According to PW91, GeSi₂ (space group P3̄m1, No. 164) has a lowest optical phonon at the zone centre (negative if imaginary) of 79.87 cm⁻¹.
According to DFT (PBE), B1 magnesium sulfide has a shear modulus (Hill average) of 51.74 GPa, a Young's modulus (Hill average) of 125.9 GPa, an elastic constant C11 of 138.8 GPa, an elastic constant C12 of 41.63 GPa and an elastic constant C44 of 53.94 GPa.
At the PET-OMat-S (machine-learned potential) level, La₂Sb (space group I4/mmm, No. 139) (ε_biax = +2% in the (001) plane, all other strains zero) shows an energy relative to the unstrained cell of 7.950 meV/atom and a mean in-plane stress, positive in tension of 1.859 GPa.
At the r2SCAN meta-GGA level, lithium niobite (LiNbO₂) (under an applied pressure of 1.5 GPa) shows a hole mass (harmonic mean over directions) of 0.657 m_e.
According to DFT (PBE), Ga₄N₂PAs (space group P3m1, No. 156) (+2.25% axial strain in the [0001] direction) has a lattice constant a of 3.579 Å, a lattice constant c of 12.19 Å, a density of 5.071 g/cm³, a mean distance to the nearest neighbour of 2.144 Å, a shortest distance from N to its first shell of neighbours of 1.996 Å and a longest distance from N to its first shell of neighbours of 2.142 Å.
At the PET-OMAD-S (machine-learned potential) level, Pb₄C₃Ge (space group Cm, No. 8) shows an energy of formation of 0.79 eV per atom.
At the DFT (PBEsol) level, L11 PtCu (space group R-3m) (-0.5% biaxial strain in the (0001) plane) (remark: doubtful) shows a density of states within about 0.2 eV of the Fermi level of 0.415 states/eV per atom.
At the DFT (PBE) level, Mg2CrIr5C2 (space group P4/mbm) shows a largest spin moment on one atom of 2.490 μB.
According to DFT (PBE), V₂WNb₂C₅ (space group R3̄m, No. 166) (under biaxial strain of -2% in the (0001) plane) has a density of states within about 0.2 eV of the Fermi level of 0.471 states/eV per atom.
According to DFT (PBEsol), hafnium silicate (HfSiO₄) (space group P2₁, No. 4) (under biaxial strain of -2% in the (001) plane) (remark: doubtful) has a hole mass (harmonic mean over directions) of 3.434 m_e.
At the PBE0@PBE level, AlB3N4 (space group C2/m) (-0.5% biaxial strain in the (001) plane) (remark: doubtful: the cell may not be fully relaxed) shows a calculated smallest direct gap of 4.839 eV.
At the PET-MAD-S 1.6 (machine-learned potential) level, chalcopyrite zinc germanium phosphide (space group I4̄2d, No. 122) (ε_biax = -3% in the (001) plane, all other strains zero) shows an energy relative to the unstrained cell of 20.14 meV/atom and a mean in-plane stress, positive in tension of -5.763 GPa.